Crystal	Space group	System	Method	Remark	Result
NbNi2Al5	I4/mmm	(100) surface, 7.9 Å film	DFT-HSE06	doubtful: it includes the strain energy of another functional's geometry	surface energy 1.8 J/m²
GaAl3As2P2	Pm, #6	neutral vacant gallium site, 32-site supercell, all Δμ = 0 relative to the elemental phases	PET-OMat-S (machine-learned potential)	-	defect formation energy 4.4 eV
PdNiZn5	P4/mmm, #123	neutral nickel on the zinc site (14-fold site), periodic cell with 28 atoms	DFT-r2SCAN	-	mean outward shift of the defect site's first shell of neighbours -0.029 Å; largest shift of a host atom 0.086 Å
Ca2IrO4	Cmmm, #65	neutral vacant calcium site, 28-site supercell, all Δμ = 0 relative to the elemental phases	SevenNet-0 (machine-learned potential)	-	defect formation energy 5.3 eV